DFT results

formula & space group & functional & result \\
\hline
CaAu5In2 & Immm & DFT (r2SCAN) & states at the Fermi level per eV per atom of its element (Ca 3d) 0.25; states at the Fermi level per eV per atom of its element (Au 5d) 0.065; states at the Fermi level per eV per atom of its element (In 5s) 0.13; states at the Fermi level per eV per atom of its element (In 5p) 0.39 \\
Ta4SnC2As & P-6m2 & DFT (r2SCAN) & states at the Fermi level per eV per atom of its element (Ta 5d) 0.57; states at the Fermi level per eV per atom of its element (Sn 5s) 0.036; states at the Fermi level per eV per atom of its element (Sn 5p) 0.25; states at the Fermi level per eV per atom of its element (C 2p) 0.092; states at the Fermi level per eV per atom of its element (As 4s) 0.016; states at the Fermi level per eV per atom of its element (As 4p) 0.14 \\
Ba2Pd4AuGe3 & P-4m2 & DFT (r2SCAN) & states at the Fermi level per eV per atom of its element (Ba 5d) 0.47; states at the Fermi level per eV per atom of its element (Pd 4d) 0.27; states at the Fermi level per eV per atom of its element (Au 5d) 0.10; states at the Fermi level per eV per atom of its element (Ge 4s) 0.041; states at the Fermi level per eV per atom of its element (Ge 4p) 0.72 \\
Ce$_{3}$Pt$_{3}$InSn$_{2}$ & Amm2, orthorhombic & DFT (r2SCAN) & states at the Fermi level per eV per atom of its element (Sn 5p) 0.14 \\
BaSi$_{6}$ & Cmcm, orthorhombic & DFT (r2SCAN) & states at the Fermi level per eV per atom of its element (Ba 5d) 0.48; states at the Fermi level per eV per atom of its element (Si 3p) 0.21 \\
ScHf5Zr6 & Cmmm & DFT (r2SCAN) & states at the Fermi level per eV per atom of its element (Sc 3d) 1.07; states at the Fermi level per eV per atom of its element (Hf 5d) 1.11; states at the Fermi level per eV per atom of its element (Zr 4d) 1.29 \\
HfZrMoAu & P4mm, tetragonal & DFT (r2SCAN) & states at the Fermi level per eV per atom of its element (Hf 5d) 0.68; states at the Fermi level per eV per atom of its element (Zr 4d) 0.73; states at the Fermi level per eV per atom of its element (Mo 4d) 0.81; states at the Fermi level per eV per atom of its element (Au 5d) 0.13 \\
Cr$_{3}$NiIr$_{4}$ & I4/mmm, tetragonal & DFT (r2SCAN) & states at the Fermi level per eV per atom of its element (Cr 3d) 0.85; states at the Fermi level per eV per atom of its element (Ni 3d) 1.35; states at the Fermi level per eV per atom of its element (Ir 5d) 0.86 \\
Sr3CaRh & Ima2 & DFT (r2SCAN) & states at the Fermi level per eV per atom of its element (Sr 4d) 0.55; states at the Fermi level per eV per atom of its element (Ca 3d) 0.34; states at the Fermi level per eV per atom of its element (Rh 4d) 0.19 \\
Sc$_{3}$ZnN & R$\bar{3}$c, rhombohedral & DFT (r2SCAN) & states at the Fermi level per eV per atom of its element (Sc 3d) 0.13; states at the Fermi level per eV per atom of its element (Zn 3d) 0.005; states at the Fermi level per eV per atom of its element (N 2p) 0.003 \\
Sc$_{3}$Zn$_{3}$C & Fd$\bar{3}$m, cubic & DFT (r2SCAN) & states at the Fermi level per eV per atom of its element (Sc 3d) 0.74; states at the Fermi level per eV per atom of its element (Zn 3d) 0.011; states at the Fermi level per eV per atom of its element (C 2p) 0.10 \\
Ba$_{8}$CuGa$_{2}$ & C2/m, monoclinic & DFT (r2SCAN) & states at the Fermi level per eV per atom of its element (Ba 5d) 0.55; states at the Fermi level per eV per atom of its element (Cu 3d) 0.038; states at the Fermi level per eV per atom of its element (Ga 4s) 0.009; states at the Fermi level per eV per atom of its element (Ga 4p) 0.68 \\